Relaxed structures from a DFT study of Rh(acac)(cod) adsorbed on Rh(111) precovered with 7.6 O per nm²

They can include metastable forms and reference structures, such as a clean host or a free molecule. Learned potentials proposed many of the starting structures, and made any amorphous part.

A slab (O12Rh100), relaxed in rev-vdW-DF2 with the first 50 atoms held:
112
Lattice="13.4753 0 0 -6.7377 11.67 0 0 0 27.5" pbc="T T F"
Rh 0 1.556 6
Rh 2.695 1.556 6
Rh 5.39 1.556 6
Rh 8.085 1.556 6
Rh 10.78 1.556 6
Rh -1.347 3.89 6
Rh 1.348 3.89 6
Rh 4.043 3.89 6
Rh 6.738 3.89 6
Rh 9.433 3.89 6
Rh -2.695 6.224 6
Rh 0 6.224 6
Rh 2.695 6.224 6
Rh 5.39 6.224 6
Rh 8.085 6.224 6
Rh -4.043 8.558 6
Rh -1.347 8.558 6
Rh 1.348 8.558 6
Rh 4.043 8.558 6
Rh 6.738 8.558 6
Rh -5.39 10.892 6
Rh -2.695 10.892 6
Rh 0 10.892 6
Rh 2.695 10.892 6
Rh 5.39 10.892 6
Rh 1.348 0.778 8.2
Rh 4.043 0.778 8.2
Rh 6.738 0.778 8.2
Rh 9.433 0.778 8.2
Rh 12.128 0.778 8.2
Rh 0 3.112 8.2
Rh 2.695 3.112 8.2
Rh 5.39 3.112 8.2
Rh 8.085 3.112 8.2
Rh 10.78 3.112 8.2
Rh -1.347 5.446 8.2
Rh 1.348 5.446 8.2
Rh 4.043 5.446 8.2
Rh 6.738 5.446 8.2
Rh 9.433 5.446 8.2
Rh -2.695 7.78 8.2
Rh 0 7.78 8.2
Rh 2.695 7.78 8.2
Rh 5.39 7.78 8.2
Rh 8.085 7.78 8.2
Rh -4.043 10.114 8.2
Rh -1.347 10.114 8.2
Rh 1.348 10.114 8.2
Rh 4.043 10.114 8.2
Rh 6.738 10.114 8.2
Rh 2.694 0.003 10.33
Rh 2.687 4.67 10.335
Rh 8.1 4.673 10.345
Rh -1.35 7 10.345
Rh 6.747 7.006 10.334
Rh 8.08 0.007 10.37
Rh 13.47 0.002 10.379
Rh -1.356 2.347 10.36
Rh 1.335 2.332 10.372
Rh 4.04 2.349 10.359
Rh 6.739 2.347 10.364
Rh 9.45 2.327 10.354
Rh -2.696 4.67 10.399
Rh 0.006 4.68 10.374
Rh 5.397 4.676 10.399
Rh -4.041 7.003 10.406
Rh 1.349 7 10.411
Rh 4.042 6.998 10.397
Rh -2.692 9.329 10.366
Rh -0.011 9.331 10.366
Rh 2.686 9.317 10.382
Rh 5.391 9.346 10.36
Rh 8.079 9.328 10.382
Rh -1.35 11.666 10.37
Rh 4.029 11.665 10.355
Rh 2.719 1.549 12.507
Rh 5.345 1.534 12.521
Rh 0.061 1.52 12.643
Rh 10.779 1.545 12.592
Rh 8.094 1.558 12.564
Rh 9.47 3.832 12.593
Rh -1.349 3.859 12.638
Rh 4.06 3.851 12.584
Rh 2.705 6.183 12.578
Rh 8.096 6.208 12.594
Rh 6.723 8.578 12.594
Rh -5.385 10.909 12.562
Rh -2.669 10.921 12.607
Rh -0.068 10.949 12.581
Rh 2.635 10.949 12.621
Rh 5.437 10.91 12.64
Rh 6.731 3.83 12.687
Rh 1.432 3.891 12.662
Rh -2.778 6.172 12.68
Rh -0.008 6.218 12.684
Rh 5.418 6.211 12.652
Rh 4.012 8.501 12.65
Rh -4.133 8.569 12.656
Rh -1.38 8.57 12.706
Rh 1.366 8.556 12.668
O 0.073 3.096 13.841
O 4.022 10.122 13.79
O -4.053 10.233 13.844
O 1.235 10.225 13.839
O 12.09 0.812 13.852
O 8.17 3.028 13.865
O 2.837 4.7 13.888
O -1.399 5.388 13.862
O 6.805 5.443 13.856
O -2.807 7.765 13.858
O 0.036 7.783 13.877
O 5.434 7.799 13.861
